Computed values

compound & space group & method & result \\
\hline
orthorhombic Ga$_5$PtBa$_2$ & Cmcm, #63 & r2SCAN & Bader volume averaged over Ba sites 25.5 Å^3; Bader volume averaged over Pt sites 30.8 Å^3; Bader volume averaged over Ga sites 21.9 Å^3 \\
C14H10O4Sn & P-1 & r2SCAN+rVV10 & Bader volume averaged over Sn sites 26.7 Å^3; Bader volume averaged over H sites 6.4 Å^3; Bader volume averaged over C sites 10.3 Å^3; Bader volume averaged over O sites 15.6 Å^3 \\
orthorhombic Mn$_4$Hf$_3$P$_4$ & Immm, #71 & r2SCAN & Bader volume averaged over Hf sites 13.1 Å^3; Bader volume averaged over Mn sites 11.3 Å^3; Bader volume averaged over P sites 17.9 Å^3 \\
monoclinic Sr$_6$S$_5$ & C2/m, #12 & r2SCAN+rVV10 & Bader volume averaged over Sr sites 21.1 Å^3; Bader volume averaged over S sites 36.2 Å^3 \\
monoclinic C$_4$H$_9$CdCl$_3$N$_2$O & P2$_1$/c, #14 & r2SCAN+rVV10 & Bader volume averaged over N sites 13.8 Å^3; Bader volume averaged over H sites 4.6 Å^3; Bader volume averaged over Cd sites 15.5 Å^3; Bader volume averaged over C sites 9.8 Å^3; Bader volume averaged over O sites 17.7 Å^3; Bader volume averaged over Cl sites 32.2 Å^3 \\
triclinic C$_{32}$H$_{30}$Mn$_2$N$_2$O$_{10}$ & P$\bar{1}$, #2 & r2SCAN+rVV10 & Bader volume averaged over N sites 13.3 Å^3; Bader volume averaged over H sites 5.7 Å^3; Bader volume averaged over Mn sites 10.4 Å^3; Bader volume averaged over C sites 9.7 Å^3; Bader volume averaged over O sites 16.4 Å^3 \\
orthorhombic ZrHfP$_2$S$_2$ & Imm2, #44 & r2SCAN & Bader volume averaged over Hf sites 12.2 Å^3; Bader volume averaged over Zr sites 12.4 Å^3; Bader volume averaged over P sites 20.5 Å^3; Bader volume averaged over S sites 20.9 Å^3 \\
tetragonal GaRu$_2$P & P4/mmm, #123 & r2SCAN & Bader volume averaged over Ru sites 14.4 Å^3; Bader volume averaged over Ga sites 11.0 Å^3; Bader volume averaged over P sites 11.7 Å^3 \\